First-principles data

1. Cs₃(SeH)Se (P2₁/c, No. 14): r²SCAN+rVV10 modulus of elasticity in shear 5 GPa, elastic modulus (E) 12 GPa
2. ReOs (Pmma, No. 51), spin polarization neglected: r²SCAN E_form -0.10 eV/atom